Computed values

Hf$_2$V$_4$AsP (#38), 1 + 1 superlattice
functional: DFT (r2SCAN)
mean distance from As to its 9 nearest neighbours: 2.551 Å